DFT results

Mg2LaAs2 (space group P-3m1) was studied in HSE06, where its density of states N(E) averaged over approximately E_F ± 0.2 eV equals 0.286 states/eV per atom.

Within PBEsol+SOC, Ca2CrI6 (calcium chromium iodide) (space group P-31m) (under 1 GPa) is found to have a density of states N(E) averaged over approximately E_F ± 0.2 eV of 0.511 states/eV per atom, a maximum spin magnetic moment on a single atom of 3.666 μB and a magnitude of the largest atomic orbital magnetic moment of 0.039 μB.

Within HSE06, CN (space group P63mc) is found to have a density of states N(E) averaged over approximately E_F ± 0.2 eV of 0.334 states/eV per atom and a Fermi-surface average of v_F of 6.713 10⁵ m/s.

Within HSE06, Zr2NbMo3 intermetallic (space group R-3m) is found to have a density of states N(E) averaged over approximately E_F ± 0.2 eV of 0.490 states/eV per atom, an isotropic shear modulus μ (Hill approximation) of 66.20 GPa, a modulus of elasticity (Hill average) of 178.2 GPa, an elastic modulus C11 of 292.6 GPa, an elastic modulus C12 of 153.8 GPa and an elastic modulus C13 of 137.3 GPa.

Within rMS-RPBEl, WC-type NbN (space group P-6m2) (+1.5% shear strain between [1-100] and [0001]) is found to have a density of states N(E) averaged over approximately E_F ± 0.2 eV of 0.106 states/eV per atom, an E_strain of 1.783 meV atom⁻¹ and a shear stress of 3.368 GPa.

Within PBEsol, Cs2VCl5Br (space group I4mm) (remark: doubtful: the average over energy may be far from the value at the Fermi level itself, and can even change the other way) is found to have a density of states N(E) averaged over approximately E_F ± 0.2 eV of 0.818 states/eV per atom.

Nb2SiC (space group P63/mmc) (+2% (0001) biaxial strain) was studied in WC, where its density of states N(E) averaged over approximately E_F ± 0.2 eV equals 0.338 states/eV per atom.

Ti5WCo4 intermetallic (space group P4/mmm) was studied in LDA, where its density of states N(E) averaged over approximately E_F ± 0.2 eV equals 1.045 states/eV per atom.

Within r2SCAN, C15 TiCo2 is found to have a density of states N(E) averaged over approximately E_F ± 0.2 eV of 1.337 states/eV per atom.

Ga3TiSn2N2 (gallium titanium tin nitride) (space group P3m1) was studied in r2SCAN+SOC, where its density of states N(E) averaged over approximately E_F ± 0.2 eV equals 0.348 states/eV per atom.

PtNb2S4Se2 (space group C2/m) (-1.2% (010) biaxial strain) was studied in r2SCAN+D3(BJ), where its density of states N(E) averaged over approximately E_F ± 0.2 eV equals 0.166 states/eV per atom, its E_strain equals 2.260 meV atom⁻¹ and its average in-plane stress (tensile positive) equals -1.565 GPa.

Within PBEsol+SOC, SrMnP (strontium manganese phosphide) (space group P4/nmm) (under 3 GPa) is found to have a density of states N(E) averaged over approximately E_F ± 0.2 eV of 0.617 states/eV per atom, a maximum spin magnetic moment on a single atom of 1.546 μB and a magnitude of the largest atomic orbital magnetic moment of 0.021 μB.

Within PBEsol, In2BNAs2 (space group Imm2) is found to have a density of states N(E) averaged over approximately E_F ± 0.2 eV of 0.239 states/eV per atom.

CaPt2AlSn intermetallic (space group P4/nmm) was studied in HSE06, where its density of states N(E) averaged over approximately E_F ± 0.2 eV equals 0.390 states/eV per atom.

Within SCAN, cesium tetrafluoroaurate (space group P4/mmm) is found to have a density of states N(E) averaged over approximately E_F ± 0.2 eV of 0.146 states/eV per atom.

PdAu6Al (space group I4/mmm) was studied in HISS+SOC, where its density of states N(E) averaged over approximately E_F ± 0.2 eV equals 0.231 states/eV per atom.

carbon diselenide (space group P-3m1) was studied in HSE06, where its density of states N(E) averaged over approximately E_F ± 0.2 eV equals 0.480 states/eV per atom and its Fermi-surface average of v_F equals 7.470 10⁵ m/s.

Zr2VSSe5 (space group P3m1) was studied in TM, where its density of states N(E) averaged over approximately E_F ± 0.2 eV equals 0.322 states/eV per atom, its spin polarization near the Fermi level equals 71.61 % and its maximum spin magnetic moment on a single atom equals 1.347 μB.

Within PBEsol, SrPdGe3 (strontium palladium germanide) (space group I4mm) is found to have a density of states N(E) averaged over approximately E_F ± 0.2 eV of 0.364 states/eV per atom, an isotropic shear modulus μ (Hill approximation) of 34.00 GPa, a modulus of elasticity (Hill average) of 89.63 GPa, an elastic modulus C11 of 121.2 GPa, an elastic modulus C12 of 58.09 GPa and an elastic modulus C13 of 63.78 GPa.

Within r2SCAN, Ru4Pt intermetallic (space group Immm) (using the Ru4Ni cell parameters) is found to have a density of states N(E) averaged over approximately E_F ± 0.2 eV of 0.771 states/eV per atom.

Within PBEsol, UTi2 intermetallic (space group Fd-3m) is found to have a density of states N(E) averaged over approximately E_F ± 0.2 eV of 2.110 states/eV per atom.

Within PBEsol, NdNi4Cu intermetallic (space group Cmmm) (+1.5% equibiaxial strain in (001), other strain components zero) (remark: doubtful: the run may have ended in a false, metastable or unconverged electronic or spin state) is found to have a density of states N(E) averaged over approximately E_F ± 0.2 eV of 2.796 states/eV per atom, a spin polarization near the Fermi level of 80.85 % and an E_strain of 14.38 meV atom⁻¹.

Within LDA, Cu3ZnAl2 intermetallic (space group P4/mmm) is found to have a density of states N(E) averaged over approximately E_F ± 0.2 eV of 0.221 states/eV per atom.

Within r2SCAN, NbCo4Al5 intermetallic (space group P4/mmm) is found to have a density of states N(E) averaged over approximately E_F ± 0.2 eV of 0.463 states/eV per atom.

Within SCAN, NbSn intermetallic (space group I4/mmm) is found to have a density of states N(E) averaged over approximately E_F ± 0.2 eV of 0.602 states/eV per atom and a Fermi-surface average of v_F of 3.547 10⁵ m/s.

Within r2SCAN, Nb2P3 (niobium phosphide) (space group C2/m) is found to have a density of states N(E) averaged over approximately E_F ± 0.2 eV of 0.533 states/eV per atom.

Fe5Zn4Si (iron zinc silicide) (space group P4/mmm) was studied in HSE06, where its density of states N(E) averaged over approximately E_F ± 0.2 eV equals 0.313 states/eV per atom, its spin polarization near the Fermi level equals -27.10 % and its maximum spin magnetic moment on a single atom equals 3.084 μB.

Within r2SCAN+D3(BJ), Zr3S2Se2Te2 (space group P3m1) (using the Mo3S2Se2Te2 cell parameters) is found to have a density of states N(E) averaged over approximately E_F ± 0.2 eV of 0.549 states/eV per atom.

CoNiV2Sb4 (cobalt nickel vanadium antimonide) (space group P-3m1) (+0.75% (0001) biaxial strain) was studied in PBEsol, where its density of states N(E) averaged over approximately E_F ± 0.2 eV equals 0.785 states/eV per atom, its E_strain equals 0.951 meV atom⁻¹ and its average in-plane stress (tensile positive) equals 1.088 GPa.

SrMgPt4Sn2 (space group R-3m) (+1.5% uniaxial strain along [0001], other dimensions held) was studied in PBEsol, where its density of states N(E) averaged over approximately E_F ± 0.2 eV equals 0.352 states/eV per atom.

ZrNbGa intermetallic (space group I4/mmm) (uniaxial strain ε = +3% along [110]) was studied in PBEsol, where its density of states N(E) averaged over approximately E_F ± 0.2 eV equals 0.838 states/eV per atom, its E_strain equals 12.25 meV atom⁻¹ and its uniaxial normal stress (compression negative) equals 7.198 GPa.

La4NiPt3Sn2 intermetallic (space group Cm) (+2% (010) biaxial strain) was studied in LDA (VWN), where its density of states N(E) averaged over approximately E_F ± 0.2 eV equals 0.675 states/eV per atom.